Computed values

compound & symmetry & system & functional & remark & result & observed \\
\hline
Zn2Cd3SeTe4 (11-20) surface & R3m & t_film = 6.6 Å & GGA-PBEsol & - & calculated direct band gap 1.538 eV & - \\
Mg2Pt6B & P4/mmm & neutral Pt vacancy (14-fold site), 36-atom cell, from the pure elements & r²SCAN+rVV10 & - & formation enthalpy 0.50 eV & - \\
CuGeF6 & P-1 & neutral vacancy on the Cu sublattice (VCu), 32-site supercell & SOGGA11 & - & net μ_spin per cell 5 Bohr magnetons; maximum spin magnetic moment on a single atom 1.074 Bohr magnetons & - \\
Ni5Pd2Pt2 & C2/m & - & N12 & - & near-Fermi-level density of states (DOS, window half-width ≈ 0.2 eV) 1.588 states/eV per atom; spin polarization near the Fermi level -63.44 %; maximum spin magnetic moment on a single atom 0.690 Bohr magnetons & - \\
Au3Pd8 & C2/m & Ag on the Au site (AgAu) (next to 12 Pd), sublattice concentration 1/9 & r²SCAN & - & energy of substitution 0.11 eV & - \\
SrZnCl4 & I41/a & (001) surface, 3.6 Å film & PET-OMAD-S (machine-learned potential) & - & surface energy 0.20 J m-2 & - \\
SnGe2 & Cm & Sb on the Sn site (SbSn) (next to 1 Ge and 3 Sn), sublattice concentration 1/12 & BEEF-vdW & - & near-Fermi-level density of states (DOS, window half-width ≈ 0.4 eV) 0.201 states/eV per atom & - \\
Cu2NiCo (11-20) surface & R-3m & t_film = 4.9 Å & r²SCAN & - & net magnetic moment μ 0.61 Bohr magnetons per atom & - \\
La2CuO4 & Cmce & Fe substituting for Cu, 1 in 4 & r²SCAN+rVV10 & doubtful: it includes the strain energy of another functional's geometry & energy of substitution -1.41 eV & - \\
Ga2Se3 & C2/m & neutral vacancy on the Se sublattice (VSe) (site 3 of 3), 30-site supercell & DD-r²SCANH & - & calculated largest energy gap near the Fermi level 2.486 eV; calculated gap between the highest occupied and lowest unoccupied levels 2.486 eV & undoped Ga2Se3 (β, Cc): band gap = 2.04 eV (77 K, indirect, electroabsorption) \\
NiW2B2 (010) surface & Immm & t_film = 4.5 Å & r²SCAN & - & mean nearest-neighbour (NN) spacing 1.995 Å; slab thickness between the outermost nuclei 3.546 Å; shortest interatomic distance 1.783 Å & - \\
AlNi2O4 & I41/amd & - & BLYP & - & near-Fermi-level density of states (DOS, window half-width ≈ 0.4 eV) 0.531 states/eV per atom; spin polarization near the Fermi level 76.67 %; maximum spin magnetic moment on a single atom 1.199 Bohr magnetons & - \\